Simulation summary

When Ta8C5 in R-3m is calculated with WC, the electronic density of states near the Fermi level (within about 0.4 eV) is 0.426 states/eV per atom.

When Ca2BaSb2 in P-3m1 (in the unit cell of BaCa2Bi2) is calculated with DFT-LDA, the C33 is 38.13 GPa and the C44 is 23.71 GPa.

When InB2N3 in P3m1 is calculated with DFT (PBEsol) (remark: without LO-TO splitting), the highest optical phonon frequency at Γ is 1246 cm-1.

When SrFe2TiO6 in P4/mmm is calculated with CHGNet 0.3.0 (machine-learned potential) (remark: without LO-TO splitting), the highest optical phonon frequency at Γ is 723 cm-1.

When InGaAlN3 in P3m1 (+1.5% biaxial strain in the (0001) plane, other dimensions held) is calculated with HSE06@PBE, the theoretical electronic band gap is 1.8 eV.

We ran r2SCAN meta-GGA on Sn2Ni3Sb2 in C2/m (under biaxial strain of +2% in the (001) plane) and found that its electronic density of states near the Fermi level (within about 0.2 eV) is 0.416 states/eV per atom, its strain energy Es is 7.360 meV per atom and its average in-plane stress (tensile positive) is 3.143 GPa.

We ran vdW-DF-cx on NbZrSr2O6 in P4/mmm and found that its electronic density of states near the Fermi level (within about 0.2 eV) is 0.212 states/eV per atom.

When AlFe6Cr5O16 in Cm is calculated with PBE+U, the formation energy per atom is -2.1 eV atom⁻¹.